Calculated properties

* TiTaN2 [I41/amd], Mn migration by the vacancy mechanism, an ordered alloy, on N's site, paired with a vacancy of N: PBEsol on r2SCAN geometries (remark: not checked against measurements; a lower path may be missing; activation energies built on it missed their lab check) migration barrier in all three dimensions 2.12 eV, peak energy of the highest impurity–vacancy exchange step, measured from the most strongly bound impurity–vacancy pair 1.03 eV
* interstitial Ir in amorphous Al2SiO5, total charge +1, sample mean over the set of cells: r2SCAN (remark: a learned potential made the glass; a saddle is unconfirmed) QTAIM charge of Ir at the transition state of migration 0.24 e, total magnetisation at the diffusion saddle point 0.0 μB, nearest-neighbor distance of Ir at the transition state of migration 2.00 Å, strain energy of the glass at the transition state of migration 3.62 eV
* reaction of Co(tmeda)Cl2 with CH3 in the gas phase to form Co(CH3N(CH2)CH2CH2N(CH3)CH3)Cl2 + CH4, tmeda: tetramethylethylenediamine: ωB97M-V//ωB97X-D3(BJ) (remark: spin-contaminated) ratio of the Eckart tunneling-corrected to the uncorrected rate constant for the highest TS at 100 °C 14, ratio of the Eckart tunneling-corrected to the uncorrected rate constant for the highest TS at 200 °C 4.5, ratio of the Eckart tunneling-corrected to the uncorrected rate constant for the highest TS at 300 °C 2.7, ratio of the Eckart tunneling-corrected to the uncorrected rate constant for the highest TS at 400 °C 2
* rutile stannic oxide, indium incorporated on the tin sublattice, charge +1, spin 1, about C2v symmetry, nucleus: In with 6 O at 2.06 to 2.31 Å, part of the defect, 2.3 Å from the atom with the most spin: HSE06 quadrupolar coupling constant CQ of ¹¹⁵In 228 MHz, η_EFG 0.06, net unpaired spin inside the atomic Voronoi polyhedron -0.009 electrons, l = 0 projected spin population in the atom's PAW sphere -0.004 electrons, integrated p spin density inside the atomic PAW sphere -0.008 electrons, d-projected spin magnetization within the atom's PAW sphere -0.002 electrons
* cubic BN (F-43m) with Cd/(Cd+B) = 3.12% (2.7×10²¹ cm⁻³), without spin-orbit coupling, periodic arrangement of neutral dopant atoms, undoped bulk r2SCAN cell dimensions: HSE06 on r2SCAN geometries (remark: not checked against measurements) CBM shift upon doping, with host-core alignment 0.153 eV, band-unfolding weight of the CBM state 92 %, percentage contribution of cadmium to the conduction band minimum (CBM) 6.1 %, minority-minus-majority spin splitting of the conduction band minimum (CBM) 0.013 eV
* P42/nmc-phase HfO2 with 3.12% Al and 3.12% Y cation substitution, compensated by vacancies on 1.56% of the O sites, 0 GPa, Hf30AlYO63 quasirandom supercell, single configuration: HSE06 (remark: not checked against measurements; the tetragonal cell is distorted, and is tetragonal only on average) smallest of the three pseudocubic lattice parameters 5.080 Å, middle pseudocubic lattice parameter 5.087 Å, maximum pseudocubic lattice parameter 5.200 Å
* baddeleyite-type hafnia, tungsten incorporated on the hafnium sublattice paired with an interstitial hydrogen atom, total magnetic moment 2 μB for q = -1 and 1 μB for q = -2, metastable configuration at q = -2: DD-r2SCAN + one-dimensional multiphonon theory with HSE06 coupling (remark: the carrier changes its orbital on the way; from an extrapolated curve; such values missed their lab check badly, and real capture can be far faster) electron trapping cross-section at 300 K, direct multiphonon mechanism, trap charge -1 before capture 7.6e-19 cm²
* tetragonal Nb4N3 [I4/mmm], vacancy-mediated migration of scandium, Nb-substitutional, in a pair with V_Nb, rich limits at Δμi = 0 or zero vacancy formation energy, whichever is reached first, without other compounds: RPBE on r2SCAN geometries (remark: the same calculation in r2SCAN missed its lab check; diffusion in real samples may be far faster) activation energy for diffusion including vacancy formation in the niobium-rich limit 4.72 eV, activation energy for diffusion including vacancy formation in the nitrogen-rich limit 3.35 eV
* bare θ-TaN(0001), ending in Ta, O atom (bonded to 3 Ta of the surface) of reacted HCOOH (split into CH2O (on Ta) and O (on Ta)), areal coverage of 1.12 per square nanometer: r2SCAN+rVV10 (remark: the surface is metastable, as it has a lower form; other products may be lower) d_min(O_ads–Ta_surf) 2.00 Å, longest O–Ta bond length to the surface 2.14 Å, height relative to the topmost heavy atom of the surface before adsorption 1.2 Å
* Ge [Fd-3m], ordered alloy with In on 1 of 16 Ge sites, neutral Ge15In cell of symmetry F-43m, in shear on (111) along [11-2], other stresses relaxed: HSE06 on r2SCAN geometries (remark: not checked against measurements; a rough estimate, from a coarse k-mesh; earlier instabilities weren't tested) estimated ideal shear strength (ISS) at the peak strain from r2SCAN 5.82 GPa
* Lu-doped monoclinic HfO2 (P21/c) with Lu on 6.25% of cation sites and charge-compensating vacancies on 1.56% of O sites, epitaxially strained to the (111) plane of the polar phase at -2% biaxial strain, in its own lowest-energy orientation, single Hf30Lu2O63 SQS: r2SCAN+rVV10 (remark: not checked against measurements; the monoclinic phase is strongly distorted) smallest of the three pseudocubic lattice parameters 5.040 Å, middle pseudocubic lattice parameter 5.142 Å, maximum pseudocubic lattice parameter 5.330 Å
* the reaction MoBr4* → MoBr3* + Br* on Mo(110) precovered with 23.2 B per nm², 1.12 nm² cell: optB88-vdW//rev-vdW-DF2 (remark: the same calculation in rev-vdW-DF2 missed its lab check on clean surfaces' barriers; no saddle was found on the path) Ea,app along the proposed path (gas-phase reactant as reference) -1.42 eV
* hexagonal WSe2 (tungsten diselenide) [P6_3/mmc], 2H, tensile loading ∥ [10-10], uniaxial stress state: r2SCAN+rVV10 length of the most stretched W–Se bond at 0% tensile strain 2.531 Å, length of the most stretched W–Se bond at 1% tensile strain 2.539 Å, length of the most stretched W–Se bond at 2.5% tensile strain 2.552 Å, length of the most stretched W–Se bond at 5% tensile strain 2.574 Å, length of the most stretched W–Se bond at 7.5% tensile strain 2.598 Å, length of the most stretched W–Se bond at 10% tensile strain 2.625 Å
* perovskite cell of 8 SrTiO3 units with co-substitution of 6 Sr by Nd and 6 Ti by Al, one quasi-random cell, stress-free, space group Amm2, pseudocubic axes a ≤ b ≤ c: PBEsol on r2SCAN+rVV10 geometries (remark: this method missed its lab check) ε∞,aa 4.93, ε^∞_bb 4.92, clamped-ion dielectric constant in the c direction 4.92
* amorphous In-Ga oxide (In:Ga = 1:2), Ga atom (bonded to 4 O; 3.89 Å from the defect) at interstitial H (charge +1; as a hydroxyl; nearest metals Ga at 2.3 Å, In at 2.6 Å, In at 2.6 Å, Ga at 2.7 Å and Ga at 2.7 Å): r2SCAN (remark: such values missed their lab check; a learned potential made the glass) nuclear quadrupole coupling constant C_Q of ⁷¹Ga 17.6 MHz, quadrupolar asymmetry 0.86
* the reaction AlHF2* → AlF2* + H* on Al/Ru-terminated RuAl(110): r2SCAN+rVV10//rev-vdW-DF2 (remark: the same calculation in rev-vdW-DF2 missed its lab check; the slab's lower magnetic state isn't used; the top lies below the separated reactants or products) reaction barrier measured from the adsorbed reactant 0.10 eV, transition-state energy relative to the gas-phase reactant -2.97 eV